Computed values

bare, unpassivated (100) TiN, surface Ti atom (bonded to 5 N, and to N of the adsorbate; level with the adsorbate-free surface's top heavy atom; one of 4 alike) beside the adsorbed product of the step Sn(NMe2)4 → Sn(NMe2)3* + NMe2*, θ = 0.86 nm⁻² / RPBE ΔSCF on r2SCAN+rVV10 geometries (remark: its lab check passed, but had no case like this; the product may have lower forms) / Ti 2p3/2 relative binding energy (substrate line set to zero) 0.26 eV
(001)-oriented anatase TiO2 after surface hydroxylation (4.7 × 10¹⁴ terminal OH groups/cm²), surface Ti atom (bonded to 6 O; 1.5 Å below the adsorbate-free surface's top heavy atom) beside reacted NF3 (split into NO (with O from the slab, with no bond to the surface) and 3 × F (on Ti)), θ = 0.78 nm⁻² / PBEsol ΔSCF on r2SCAN+rVV10 geometries (remark: its lab check passed, but had no case like this; the real surface's full reconstruction is left out; other products may be lower; less sure for a transition metal in a compound) / Ti 2p3/2 relative binding energy (substrate line set to zero) -0.04 eV
pristine (001) facet of C54-type TiSi2, surface Ti atom (bonded to 8 Si, and to O and C of the adsorbate; level with the adsorbate-free surface's top heavy atom) beside reacted W(CO)6 (split into C6O5W (on Si and Ti) and O (on Si and Ti)), θ = 0.64 nm⁻² / PBEsol ΔSCF on r2SCAN+rVV10 geometries (remark: its lab check passed, but had no case like this; the thin slab distorts; the surface is metastable, as it has a lower form; other products may be lower) / Ti 2p3/2 relative binding energy (substrate line set to zero) 0.65 eV
unpassivated germanium (100) in the p(2×2) tilted-dimer structure, Ti atom (bonded to 4 Cl, and to Ge of the surface) of intact adsorbed TiCl4, θ = 0.78 nm⁻² / HSE06 ΔSCF on r2SCAN+rVV10 geometries (remark: not checked against measurements; less sure, as electrons probably drifted into a level that the hole pulls down; less sure for a transition metal in a compound) / Ti 2p3/2 binding energy shift relative to Ti bonded to 4 Cl in gas-phase TiCl4 -4.21 eV
pristine tungsten (110) substrate, Ti atom (in ClTi; bonded to Cl, and to 4 W of the surface) of the adsorbed product of the step TiCl2* → TiCl* + Cl* (earlier: TiCl4 dissociates at its bond to Cl, then the fragment gives Cl to the face), θ = 0.88 nm⁻² / RPBE ΔSCF on r2SCAN+rVV10 geometries (remark: not checked against measurements; the product may have lower forms; less sure for a transition metal in a compound) / Ti 2p3/2 BE shift from Ti with 4 bonded Cl neighbors in TiCl4 vapor (WF of the adsorbate-free surface added) -6.04 eV
amorphous InGaZnO4 bearing 6.9 OH groups per square nanometer, Ti atom (in C6H15O3Ti; bonded to 3 O, and to 2 O of the surface) of the adsorbed product of the step O-Ti(OiPr)3* + H2O → O-Ti(OH)(OiPr)2* + iPrOH (earlier: Ti(OiPr)4 binds at O-H and loses OiPr as iPrOH), θ = 0.86 nm⁻² / r2SCAN ΔSCF on r2SCAN+rVV10 geometries (remark: not checked against measurements; one small patch, and a learned potential made the glass; the surface is metastable, as it has a lower form; the product may have lower forms; less sure for a transition metal in a compound) / core-level Ti 2p3/2 binding-energy shift (relative to Ti bonded to 4 O in gaseous Ti(OiPr)4) -0.06 eV / initial-state part of the Ti 2p3/2 shift (relative to Ti bonded to 4 O in gaseous Ti(OiPr)4) 0.87 eV / final-state (screening) part of the Ti 2p3/2 shift (relative to Ti bonded to 4 O in gaseous Ti(OiPr)4) -0.93 eV
pristine iridium (111) substrate, Ti atom (in C6H18N3Ti; bonded to 3 N, and to 3 Ir of the surface) of the adsorbed product of the step Ti(NMe2)4 → Ti(NMe2)3* + NMe2*, θ = 0.98 nm⁻² / RPBE ΔSCF on r2SCAN+rVV10 geometries (remark: not checked against measurements; the product may have lower forms; less sure for a transition metal in a compound) / core-level Ti 2p3/2 binding-energy shift (relative to Ti bonded to 4 N in gaseous Ti(NMe2)4, after adding the adsorbate-free surface's work function) -0.29 eV
hydroxyl-covered monoclinic HfO2(-111) with OH densities of 2.3 nm⁻² (terminal) and 2.3 nm⁻² (bridging), Ti atom (bonded to 4 I, and to O of the surface) of intact adsorbed TiI4, θ = 0.76 nm⁻² / HSE06 ΔSCF on r2SCAN+rVV10 geometries (remark: not checked against measurements; a bond of the surface opens; less sure, as electrons probably drifted into a level that the hole pulls down; less sure for a transition metal in a compound) / core-level Ti 2p3/2 binding-energy shift (relative to Ti bonded to 4 I in gaseous titanium tetraiodide) -0.83 eV
F/Si(100)-(2×1) (1 ML, one F per dimer atom), Ti atom (in C6H18N3Ti; bonded to 3 N, and to F of the surface) of reacted Ti(NMe2)4 (split into C6H18FN3Ti (with F from the slab, with no bond to the surface) and C2H6N (on Si)), θ = 0.85 nm⁻² / PBEsol ΔSCF on r2SCAN+rVV10 geometries (remark: not checked against measurements; other products may be lower; less sure for a transition metal in a compound) / core-level Ti 2p3/2 binding-energy shift (relative to Ti bonded to 4 N in gaseous Ti(NMe2)4) 1.15 eV
amorphous Al2O3 bearing 7.2 OH groups per square nanometer, Ti atom (bonded to 4 O, and to O of the surface) of intact adsorbed Ti(OiPr)4, θ = 0.45 nm⁻² / r2SCAN ΔSCF on r2SCAN+rVV10 geometries (remark: not checked against measurements; one small patch, and a learned potential made the glass; the surface is metastable, as it has a lower form; a bond of the surface opens; less sure, as electrons probably drifted into a level that the hole pulls down; less sure for a transition metal in a compound) / core-level Ti 2p3/2 binding-energy shift (relative to Ti bonded to 4 O in gaseous Ti(OiPr)4) 0.85 eV / final-state (screening) part of the Ti 2p3/2 shift (relative to Ti bonded to 4 O in gaseous Ti(OiPr)4) -0.97 eV